Computed values

| Compound | Space group | Functional | Result | lab value |
|---|---|---|---|---|
| InF3 (indium trifluoride) | Cmcm, #63 | DFT-HSE06 | theoretical smallest direct gap 6.47 eV; theoretical electronic band gap Eg with SOC included 6.46 eV | InF3 (R-3c): band gap = 8.2 eV |
| KNa2O2Rb | P-3m1, #164 | DFT-HSE06 | theoretical smallest direct gap 3.25 eV; theoretical electronic band gap Eg with SOC included 3.24 eV | - |
| beta-lithium vanadyl arsenate | - | r2SCAN+U | theoretical smallest direct gap 1.90 eV | - |
| BaF6RbZn | Imma, #74 | DFT-HSE06 | theoretical smallest direct gap 1.60 eV | - |
| Al2Na2S3Se | C2, #5 | DFT-HSE06 | theoretical smallest direct gap 4.44 eV; theoretical electronic band gap Eg with SOC included 4.40 eV | - |
| N7Sr5W2 | P-1, #2 | DFT-HSE06 | theoretical smallest direct gap 2.17 eV; theoretical electronic band gap Eg with SOC included 2.14 eV; theoretical smallest same-k valence-to-conduction gap with SOC 2.16 eV | - |
| Br4CuNa2 | C2/m, #12 | DFT-HSE06 | theoretical smallest direct gap 2.41 eV | - |
| BrMnO2Ra | Cmcm, #63 | DFT-HSE06 | theoretical smallest direct gap 4.67 eV; theoretical electronic band gap Eg with SOC included 4.59 eV | - |